Computed values

Within HSE06 hybrid DFT, rhombohedral Ba<sub>3</sub>Fe<sub>2</sub>RuO<sub>9</sub> [R3m] is found to have an E<sub>g</sub>^HSE06 of 2.20 eV.